First-principles data

With SevenNet-0 (machine-learned potential), we obtain for neutral interstitial barium in tetragonal BaAlGeF (space group P4/nmm) (32-atom cell, from the pure elements) a formation enthalpy of 2.56 eV.

With GGA-PBEsol, we obtain for neutral interstitial chromium in hexagonal CrSnO₂ (space group P6₃/mmc) (32-atom cell, from the pure elements) a formation enthalpy of 3.24 eV.

Calculations on a neutral vacant zinc site (next to 7 Ga and 3 Zn) in monoclinic LaZn₅Ga₇ (space group C2) (26-atom cell, from the pure elements) with GGA-PBEsol (remark: doubtful) yield a formation enthalpy of -0.07 eV.

Calculations on a neutral ruthenium-on-titanium antisite defect in tetragonal TiRuIrSn (space group I-4m2) (32-atom cell, from the pure elements) with r2SCAN-L (remark: doubtful: it includes the strain energy of another functional's geometry) yield a formation enthalpy of 2.50 eV.

With HSE06+D3(BJ), we obtain for a neutral bromine-on-tellurium antisite defect in rhombohedral Sr₂TeBr₂ (space group R-3m) (35-atom cell, from the pure elements) (remark: doubtful: it includes the strain energy of another functional's geometry) a formation enthalpy of 0.72 eV.

With PET-OMAD-S (machine-learned potential), we obtain for a neutral germanium-on-silicon antisite defect (next to 2 Ge and 2 Si) in orthorhombic SnGeSi₆ (space group Amm2) (64-atom cell, from the pure elements) a formation enthalpy of -0.06 eV.

Calculations on a neutral vacant gallium site (next to 4 P) in monoclinic Ga₃Al₃P₄As₂ (space group Pm) (24-atom cell, from the pure elements) with GGA-PBEsol yield a formation enthalpy of 4.30 eV.

With GGA-PBEsol, we obtain for a neutral Br-on-Hg antisite in HgPb2Br4 (space group C2/m) (35-atom cell, from the pure elements) a formation enthalpy of -0.02 eV.

With r2SCAN+rVV10, we obtain for a neutral vacant chlorine site (site 1 of 3) in monoclinic TaCl₄ (space group C2/m) (40-atom cell, Cl-rich) a formation enthalpy of 4.37 eV.

With PET-OMat-S (machine-learned potential), we obtain for a neutral gallium-on-antimony antisite defect (site 1 of 3) in triclinic In₅GaSb₆ (space group P1) (36-atom cell, from the pure elements) a formation enthalpy of 1.07 eV.

With HSE, we obtain for a neutral Al interstitial in In6AlSb7 (space group Imm2) (28-atom cell, from the pure elements) (remark: doubtful: it includes the strain energy of another functional's geometry) a formation enthalpy of 2.47 eV.

Calculations on a neutral sulfur-on-selenium antisite defect (site 3 of 3) in trigonal MgZn₇S₅Se₃ (space group P3m1) (48-atom cell, from the pure elements) with r2SCAN+rVV10 yield a formation enthalpy of -0.44 eV.

With GGA-PBEsol, we obtain for a neutral vacant tantalum site in tetragonal Ta₄CoSi (space group P4/mcc) (24-atom cell, from the pure elements) a formation enthalpy of 3.80 eV.

Calculations on a neutral vacant nitrogen site (next to 2 In and 4 Sc) in monoclinic YSc₄In₃N₈ (space group C2/m) (32-atom cell, from the pure elements) with r2SCAN+D3(BJ) yield a formation enthalpy of 3.28 eV.

Calculations on a neutral vacant silver site in rhombohedral Ag₃TaSSe₃ (space group R3m) (32-atom cell, from the pure elements) with GGA-PBEsol yield a formation enthalpy of 0.94 eV.

Calculations on a neutral vacant cesium site in rhombohedral Cs₂SnHgBr₆ (space group R-3) (30-atom cell, from the pure elements) with SOGGA (remark: doubtful: it includes the strain energy of another functional's geometry) yield a formation enthalpy of 3.65 eV.

Calculations on a neutral vacant nickel site (site 4 of 4) in orthorhombic RhNi₄CuAl₆ (space group Amm2) (24-atom cell, from the pure elements) with SevenNet-l3i5 (machine-learned potential) yield a formation enthalpy of 1.08 eV.

With r2SCAN+rVV10, we obtain for a neutral Mn-on-Zn antisite (next to 8 Rh and 6 Zn) in MnRh3Zn4 (space group P4/mmm) (32-atom cell, from the pure elements) a formation enthalpy of -0.07 eV.

Calculations on a neutral vacant silver site (12-fold site) in tetragonal Ag₄CuIn (space group P4/mmm) (24-atom cell, from the pure elements) with GGA-PBEsol yield a formation enthalpy of 0.59 eV.

Calculations on a neutral selenium-on-scandium antisite defect (site 2 of 3) in monoclinic Sc₅Se₈ (space group C2/m) (26-atom cell, Se-rich) with MACE-MPA-0 (machine-learned potential) yield a formation enthalpy of 0.93 eV.

With MACE-MPA-0 (machine-learned potential), we obtain for a neutral Ge-on-Ru antisite in Ru2GeSi (space group Fm-3m) (32-atom cell, from the pure elements) a formation enthalpy of 3.63 eV.

With TM, we obtain for a neutral vacant cobalt site in cubic Be₄CoAl (space group F-43m) (48-atom cell, from the pure elements) a formation enthalpy of 4.34 eV.

Calculations on a neutral Pt-on-Rh antisite in CdPtRh2O6 (space group Cmmm) (30-atom cell, from the pure elements) with r2SCAN+D3(BJ)-ATM yield a formation enthalpy of 0.51 eV.

Calculations on a neutral vacant titanium site (13-fold site) in monoclinic Ti₃Ni₄Si₄ (space group C2/m) (33-atom cell, from the pure elements) with GGA-PBEsol yield a formation enthalpy of 3.75 eV.